Calculated properties

CsSrVI6 [C2] | r2SCAN+U+rVV10 | electron density-of-states effective mass: 5.0 m0 | effective density of states in the conduction band at 300 K: 2.8e+20 cm⁻³ | E(next same-spin CB) − E(lowest CB): 1.01 eV | separation between the spin-up and spin-down conduction band minima: 1.30 eV | effective mass of holes: 4.9 m0 | valence-band density-of-states effective mass: 3.7 m0
ordered Rb₀.₅K₀.₅NaS [P4mm, No. 99] | r2SCAN+rVV10 | electron density-of-states effective mass: 0.31 m0 | effective density of states in the conduction band at 300 K: 4.4e+18 cm⁻³ | energy difference between the first and second conduction bands: 1.20 eV | effective mass of holes: 2.4 m0 | valence-band density-of-states effective mass: 4.5 m0 | valence band effective density of states N_v at 300 K: 2.4e+20 cm⁻³
CuAlI₂Br₂ [C2, No. 5] | r2SCAN+rVV10 | electron density-of-states effective mass: 0.36 m0 | effective density of states in the conduction band at 300 K: 5.5e+18 cm⁻³ | energy difference between the first and second conduction bands: 0.68 eV | effective mass of holes: 3.0 m0 | valence-band density-of-states effective mass: 7.0 m0 | valence band effective density of states N_v at 300 K: 4.6e+20 cm⁻³
Fr₂Rb₃AtO₆ [C2/m, No. 12] | DFT (r2SCAN) | electron density-of-states effective mass: 0.57 m0 | effective density of states in the conduction band at 300 K: 1.1e+19 cm⁻³ | energy difference between the first and second conduction bands: 2.75 eV | effective mass of holes: 8.7 m0 | valence-band density-of-states effective mass: 15 m0 | valence band effective density of states N_v at 300 K: 1.5e+21 cm⁻³
InBS₂ [R-3m, No. 166] | DFT (r2SCAN) | electron density-of-states effective mass: 2.2 m0 | effective density of states in the conduction band at 300 K: 8.3e+19 cm⁻³ | energy difference between the first and second conduction bands: 0.10 eV | effective mass of holes: 1.1 m0 | valence-band density-of-states effective mass: 4.2 m0 | valence band effective density of states N_v at 300 K: 2.2e+20 cm⁻³
Cs₂NpO₂(SO₄)₂ [P2₁/c, No. 14] | DFT (r2SCAN) | electron density-of-states effective mass: 18 m0 | effective density of states in the conduction band at 300 K: 2e+21 cm⁻³ | E(next same-spin CB) − E(lowest CB): 0.00 eV | separation between the spin-up and spin-down conduction band minima: 0.30 eV | valence-band density-of-states effective mass: 17 m0 | valence band effective density of states N_v at 300 K: 1.8e+21 cm⁻³
zircon-type terbium(III) phosphate | DFT (r2SCAN) | electron density-of-states effective mass: 4.0 m0 | effective density of states in the conduction band at 300 K: 2e+20 cm⁻³ | energy difference between the first and second conduction bands: 0.06 eV | effective mass of holes: 3.2 m0 | valence-band density-of-states effective mass: 4.3 m0 | valence band effective density of states N_v at 300 K: 2.2e+20 cm⁻³
ordered InGa₀.₅Al₀.₅S₃ [C2/c, No. 15] | DFT (r2SCAN) | electron density-of-states effective mass: 0.57 m0 | effective density of states in the conduction band at 300 K: 1.1e+19 cm⁻³ | energy difference between the first and second conduction bands: 0.00 eV | effective mass of holes: 2.1 m0 | valence-band density-of-states effective mass: 3.1 m0 | valence band effective density of states N_v at 300 K: 1.4e+20 cm⁻³
Li₂HfCl₆ (lithium hexachlorohafnate) [P-31c, No. 163] | r2SCAN+rVV10 | electron density-of-states effective mass: 12 m0 | effective density of states in the conduction band at 300 K: 1e+21 cm⁻³ | energy difference between the first and second conduction bands: 0.00 eV | effective mass of holes: 1.7 m0 | valence-band density-of-states effective mass: 3.5 m0 | valence band effective density of states N_v at 300 K: 1.7e+20 cm⁻³
Tl₂SnClF₅ [I4mm, No. 107] | r2SCAN+rVV10 | electron density-of-states effective mass: 0.77 m0 | effective density of states in the conduction band at 300 K: 1.7e+19 cm⁻³ | energy difference between the first and second conduction bands: 1.46 eV | effective mass of holes: 1.5 m0 | valence-band density-of-states effective mass: 3.6 m0 | valence band effective density of states N_v at 300 K: 1.7e+20 cm⁻³
MnOF [R-3m, No. 166] | r2SCAN+U | electron density-of-states effective mass: 2.0 m0 | effective density of states in the conduction band at 300 K: 7e+19 cm⁻³ | E(next same-spin CB) − E(lowest CB): 2.99 eV | effective mass of holes: 2.2 m0 | valence-band density-of-states effective mass: 5.1 m0 | valence band effective density of states N_v at 300 K: 2.9e+20 cm⁻³
Cs₂Ac₂PuO₆ [C2/m, No. 12] | DFT (r2SCAN) | electron density-of-states effective mass: 4.3 m0 | effective density of states in the conduction band at 300 K: 2.2e+20 cm⁻³ | E(next same-spin CB) − E(lowest CB): 0.08 eV | separation between the spin-up and spin-down conduction band minima: 0.81 eV | effective mass of holes: 32 m0 | valence-band density-of-states effective mass: 19 m0
K4VS4 [P42/nmc] | r2SCAN+rVV10 | electron density-of-states effective mass: 4.3 m0 | effective density of states in the conduction band at 300 K: 2.3e+20 cm⁻³ | E(next same-spin CB) − E(lowest CB): 0.00 eV | separation between the spin-up and spin-down conduction band minima: 0.77 eV | effective mass of holes: 11 m0 | valence-band density-of-states effective mass: 8.9 m0
LiLa2FeO6 [R-3] | r2SCAN+U | electron density-of-states effective mass: 2.4 m0 | effective density of states in the conduction band at 300 K: 9.5e+19 cm⁻³ | E(next same-spin CB) − E(lowest CB): 0.22 eV | effective mass of holes: 2.5 m0 | valence-band density-of-states effective mass: 4.1 m0 | valence band effective density of states N_v at 300 K: 2.1e+20 cm⁻³
BaSmCuTeSe₂ [Cmcm, No. 63] | r2SCAN+rVV10 | electron density-of-states effective mass: 0.73 m0 | effective density of states in the conduction band at 300 K: 1.6e+19 cm⁻³ | energy difference between the first and second conduction bands: 0.37 eV | effective mass of holes: 0.53 m0 | valence-band density-of-states effective mass: 0.70 m0 | valence band effective density of states N_v at 300 K: 1.5e+19 cm⁻³
Ba₃MgTiWO₉ [P6₃mc, No. 186] | DFT (r2SCAN) | electron density-of-states effective mass: 1.5 m0 | effective density of states in the conduction band at 300 K: 4.6e+19 cm⁻³ | energy difference between the first and second conduction bands: 0.10 eV | effective mass of holes: 3.3 m0 | valence-band density-of-states effective mass: 3.1 m0 | valence band effective density of states N_v at 300 K: 1.4e+20 cm⁻³
ordered Rb₁.₅Li₀.₅MnCl₄ [P-3m1, No. 164] | r2SCAN+U+rVV10 | electron density-of-states effective mass: 0.67 m0 | effective density of states in the conduction band at 300 K: 1.4e+19 cm⁻³ | E(next same-spin CB) − E(lowest CB): 0.22 eV | effective mass of holes: 2.8 m0 | valence-band density-of-states effective mass: 4.8 m0 | valence band effective density of states N_v at 300 K: 2.6e+20 cm⁻³
Cr₂S₃ (chromic sulfide) [P2₁/m, No. 11] | DFT (r2SCAN) | electron density-of-states effective mass: 4.2 m0 | effective density of states in the conduction band at 300 K: 2.1e+20 cm⁻³ | E(next same-spin CB) − E(lowest CB): 0.03 eV | effective mass of holes: 1.4 m0 | valence-band density-of-states effective mass: 3.0 m0 | valence band effective density of states N_v at 300 K: 1.3e+20 cm⁻³
AcAgCl₄ [C2/m, No. 12] | r2SCAN+rVV10 | electron density-of-states effective mass: 0.53 m0 | effective density of states in the conduction band at 300 K: 9.6e+18 cm⁻³ | energy difference between the first and second conduction bands: 0.95 eV | effective mass of holes: 2.5 m0 | valence-band density-of-states effective mass: 4.7 m0 | valence band effective density of states N_v at 300 K: 2.6e+20 cm⁻³
K₃Zn₂Cl₂F₅ [I4/mmm, No. 139] | DFT (r2SCAN) | electron density-of-states effective mass: 0.49 m0 | effective density of states in the conduction band at 300 K: 8.7e+18 cm⁻³ | energy difference between the first and second conduction bands: 1.51 eV | effective mass of holes: 4.4 m0 | valence-band density-of-states effective mass: 7.1 m0 | valence band effective density of states N_v at 300 K: 4.7e+20 cm⁻³
SrYCuS₃ [Pnma, No. 62] | DFT (r2SCAN) | electron density-of-states effective mass: 0.72 m0 | effective density of states in the conduction band at 300 K: 1.5e+19 cm⁻³ | energy difference between the first and second conduction bands: 0.29 eV | effective mass of holes: 1.1 m0 | valence-band density-of-states effective mass: 1.3 m0 | valence band effective density of states N_v at 300 K: 3.9e+19 cm⁻³
LiRhF₆ [R-3, No. 148] | DFT (r2SCAN) | electron density-of-states effective mass: 14 m0 | effective density of states in the conduction band at 300 K: 1.4e+21 cm⁻³ | E(next same-spin CB) − E(lowest CB): 0.00 eV | effective mass of holes: 30 m0 | valence-band density-of-states effective mass: 22 m0 | valence band effective density of states N_v at 300 K: 2.6e+21 cm⁻³
Na₂GaTiCl₆ [P1, No. 1] | r2SCAN+U+rVV10 | electron density-of-states effective mass: 3.4 m0 | effective density of states in the conduction band at 300 K: 1.5e+20 cm⁻³ | E(next same-spin CB) − E(lowest CB): 0.03 eV | separation between the spin-up and spin-down conduction band minima: 0.62 eV | effective mass of holes: 2.3 m0 | valence-band density-of-states effective mass: 1.6 m0
CuHfNS [R-3m] | DFT (r2SCAN) | electron density-of-states effective mass: 2.9 m0 | effective density of states in the conduction band at 300 K: 1.2e+20 cm⁻³ | energy difference between the first and second conduction bands: 1.08 eV | effective mass of holes: 1.5 m0 | valence-band density-of-states effective mass: 3.0 m0 | valence band effective density of states N_v at 300 K: 1.3e+20 cm⁻³